Calculated properties

A pair made of H at an interstitial site and La incorporated on the Zr sublattice in monoclinic zirconia (charge -1, spin 1/2, about C1 symmetry, nucleus: Zr with 7 O at 2.04 to 2.26 Å, 3.34 Å from the atom with the most spin) was studied in hybrid DFT (HSE06) (remark: not checked against measurements; this charge is never the stable one), where its C_Q(⁹¹Zr) equals -26.4 MHz and its nuclear quadrupole coupling asymmetry η equals 0.33.